First-principles data

La5Si5I3 [C2/m], -1% biaxial strain in the (001) plane | GGA-PBEsol | a-axis length: 23.60 Å | b: 4.156 Å | lattice parameter c: 15.79 Å | mass density: 5.560 g/cc | mean nearest-neighbour distance: 2.844 Å | shortest Si–neighbor distance in the first coordination shell: 2.354 Å
ordered In$_{0.5}$Ga$_{0.5}$S, sheet, in the unit cell of InGaSe$_{2}$ | GGA-PBE | mean nearest-neighbour distance: 2.451 Å | distance between the outermost atomic planes: 4.753 Å | mean S-site bond distance (CN = 3): 2.507 Å
orthorhombic ordered Mg$_{0.4}$Zn$_{0.6}$O [Imm2, no. 44], uniaxial strain ε = -3% along [100] | GGA-PBEsol | calculated direct band gap: 1.461 eV [experiment: Mg0.4Zn0.6O (alloy, wurtzite, P63mc): optical gap 4.35 eV (film, 298 K, direct-gap plot, excitonic edge, barrier layer, optical transmittance)]
orthorhombic ordered W$_{0.5}$Mo$_{0.5}$ [Imma, no. 74], uniaxial strain ε = -1.2% along [010] | EAM (force field) | elastic strain energy: 2.554 meV atom⁻¹ | tension-positive uniaxial stress: -4.283 GPa
tetragonal lead hafnium oxide (PbHfO$_{3}$) [P4mm, no. 99], external pressure of 4 GPa | r²SCAN (remark: doubtful: it includes the strain energy of another functional's geometry) | enthalpy with the Pm$\bar{3}$m phase taken as zero: -27.27 meV atom⁻¹
rhombohedral Ru$_{11}$Mo [R32, no. 155], uniaxial strain ε = -1% along [1$\bar{1}$00] | PET-OMAD-S (machine-learned potential) | volume: 13 Å3/atom
hexagonal V$_{3}$Ta$_{2}$Si [P6$_{3}$/mmc, no. 194] | GGA-PBEsol | volume: 14 Å3/atom
hexagonal NbYSe$_{2}$Te$_{2}$ [P$\bar{6}$m2, no. 187], external pressure of 6 GPa | optB88-vdW | mean density of states in a window of roughly ±0.2 eV centred on E$_{F}$: 0.930 states/eV per atom
SrPbAsI [Pmm2] | revPBE | calculated band gap E$_{g}$: 0.2 eV
orthorhombic SnSi$_{2}$O$_{6}$ [C222, no. 21], +1.6% equibiaxial strain in (001), other strain components zero | MACE-MPA-0 (machine-learned potential) | elastic strain energy: 5.405 meV atom⁻¹ | direction-averaged in-plane stress σ$_{ip}$ (positive for tension): 3.217 GPa
trigonal ordered CuIn$_{0.5}$Ga$_{0.5}$O$_{2}$ [P$\bar{3}$m1, no. 164] | WC (remark: doubtful) | direction-averaged hole mass m$_{h}$ (harmonic mean): 2.922 m_0
tetragonal TiLaO$_{2}$Te [P4/mmm, no. 123] | r2SCAN+rVV10 | calculated band gap E$_{g}$: 0.0 eV